Within rev-vdW-DF2, Ni(CH2CHCH2)2 adsorbed on Ni-terminated δ-Ni2Si(100) (axes b < a < c) precovered with 2.9 CH2CHCH2 per nm² (1.05 nm² cell) is found to have a minimum adsorbate–surface Ni–Si distance of 2.24 Å, a shortest adsorbate-surface Ni-Ni bond length of 2.68 Å, a minimum adsorbate–surface C–Ni distance of 2.02 Å, a r_max(Ni–C), adsorbate-internal bonds of 2.04 Å and a max. C-C bond length (adsorbate) of 1.47 Å.